Computed values

Crystal & Space group & Theory & EFG Vzz (Ba) [×10²¹ V/m²] & (Vxx − Vyy)/Vzz at the Ba site & Ba quadrupolar coupling constant CQ (absolute value) [MHz] & Maximum barium nuclear quadrupole resonance (NQR) frequency [MHz] & EFG Vzz (N) [×10²¹ V/m²] & (Vxx − Vyy)/Vzz at the N site \\
\hline
BaIrN & P4₂/mmc, tetragonal & DFT-r2SCAN & -16.3 & 0.00 & 92.8 & 46.4 & -4.60 & 0.05 \\